Calculated properties

At the RPBE level, F migration along the Σ9 (114)[1-10] symmetrical tilt grain boundary in fcc Rh (remark: the same calculation in r2SCAN missed its lab check) shows a migration energy of the F–vacancy pair on Rh sites along [1-10] of 1.54 eV, a migration energy of the F–vacancy pair on Rh sites along [22-1] of 1.81 eV, a F_i migration barrier, [1-10] direction of 0.56 eV and a F_i migration barrier, [22-1] direction of 1.81 eV.